* InPb (P63/mmc), spin-orbit: if heavy: Eliashberg theory (on r2SCAN's linear response, with PBEsol's spin-orbit correction) clean-limit coherence length (r2SCAN, with any SOC correction) 38 nm, r2SCAN Fermi-surface spread of the superconducting gap Δk, including any spin-orbit correction 17 %, product λ⟨ω²⟩ of EPC constant and mean square phonon frequency in r2SCAN, with any SOC correction 59 meV²
* trigonal Ta-W compound Ta8W (P-31m), spin-orbit: if heavy: Eliashberg theory (on r2SCAN's linear response, with PBEsol's spin-orbit correction) clean-limit coherence length (r2SCAN, with any SOC correction) 53 nm, r2SCAN Fermi-surface spread of the superconducting gap Δk, including any spin-orbit correction 30 %, product λ⟨ω²⟩ of EPC constant and mean square phonon frequency in r2SCAN, with any SOC correction 179 meV²
* tetragonal lutetium osmium silicide LuOsSi3 (I4mm), spin-orbit: if heavy: Eliashberg theory (on r2SCAN's linear response, with PBEsol's spin-orbit correction) clean-limit coherence length (r2SCAN, with any SOC correction) 98 nm, r2SCAN Fermi-surface spread of the superconducting gap Δk, including any spin-orbit correction 45 %, product λ⟨ω²⟩ of EPC constant and mean square phonon frequency in r2SCAN, with any SOC correction 386 meV²
* cubic Ba4MgO12Sb3 (Im-3m), spin-orbit: if heavy: Eliashberg theory (on r2SCAN's linear response, with PBEsol's spin-orbit correction) clean-limit coherence length (r2SCAN, with any SOC correction) 31 nm, r2SCAN Fermi-surface spread of the superconducting gap Δk, including any spin-orbit correction 7 %, product λ⟨ω²⟩ of EPC constant and mean square phonon frequency in r2SCAN, with any SOC correction 1264 meV²
* cubic niobium tin germanide Nb12SnGe3 (Fm-3), spin-orbit: if heavy: Eliashberg theory (on r2SCAN's linear response, with PBEsol's spin-orbit correction) clean-limit coherence length (r2SCAN, with any SOC correction) 4 nm, r2SCAN Fermi-surface spread of the superconducting gap Δk, including any spin-orbit correction 33 %, product λ⟨ω²⟩ of EPC constant and mean square phonon frequency in r2SCAN, with any SOC correction 505 meV²
* orthorhombic tin arsenide SnAs2 (Pnnm), spin-orbit: if heavy: Eliashberg theory (on r2SCAN's linear response, with PBEsol's spin-orbit correction) clean-limit coherence length (r2SCAN, with any SOC correction) 1884 nm, product λ⟨ω²⟩ of EPC constant and mean square phonon frequency in r2SCAN, with any SOC correction 102 meV²
* hexagonal tantalum technetium silicide TaTcSi (P-62m), spin-orbit: if heavy: Eliashberg theory (on r2SCAN's linear response, with PBEsol's spin-orbit correction) clean-limit coherence length (r2SCAN, with any SOC correction) 8 nm, r2SCAN Fermi-surface spread of the superconducting gap Δk, including any spin-orbit correction 35 %, product λ⟨ω²⟩ of EPC constant and mean square phonon frequency in r2SCAN, with any SOC correction 524 meV²
* MgZr5Sb2 (P-4m2), spin-orbit: if heavy: Eliashberg theory (on r2SCAN's linear response, with PBEsol's spin-orbit correction) clean-limit coherence length (r2SCAN, with any SOC correction) 103 nm, r2SCAN Fermi-surface spread of the superconducting gap Δk, including any spin-orbit correction 46 %, product λ⟨ω²⟩ of EPC constant and mean square phonon frequency in r2SCAN, with any SOC correction 171 meV²
* ScTe (P4/nmm), spin-orbit: if heavy: Eliashberg theory (on r2SCAN's linear response, with PBEsol's spin-orbit correction) clean-limit coherence length (r2SCAN, with any SOC correction) 107 nm, product λ⟨ω²⟩ of EPC constant and mean square phonon frequency in r2SCAN, with any SOC correction 125 meV²
* tetragonal hafnium titanium nitride HfTi4N5 (I4/m), spin-orbit: if heavy: Eliashberg theory (on r2SCAN's linear response, with PBEsol's spin-orbit correction) clean-limit coherence length (r2SCAN, with any SOC correction) 35 nm, r2SCAN Fermi-surface spread of the superconducting gap Δk, including any spin-orbit correction 38 %, product λ⟨ω²⟩ of EPC constant and mean square phonon frequency in r2SCAN, with any SOC correction 1232 meV²
* Ge5Te6 (R-3m): Eliashberg theory (on r2SCAN's linear response, with PBEsol's spin-orbit correction) clean-limit coherence length (r2SCAN, with any SOC correction) 57 nm, product λ⟨ω²⟩ of EPC constant and mean square phonon frequency in r2SCAN, with any SOC correction 92 meV², logarithmic average phonon frequency ω_log 7.4 meV
* rhombohedral lutetium boride LuB (R-3m), spin-orbit: if heavy: Eliashberg theory (on r2SCAN's linear response, with PBEsol's spin-orbit correction) clean-limit coherence length (r2SCAN, with any SOC correction) 1074 nm, product λ⟨ω²⟩ of EPC constant and mean square phonon frequency in r2SCAN, with any SOC correction 599 meV²